Simulation summary

formula  space group  functional  volume [Å³ per atom]
tetragonal Sc4RhAg3  P4/mmm  PET-MAD-S 1.6 (machine-learned potential)  19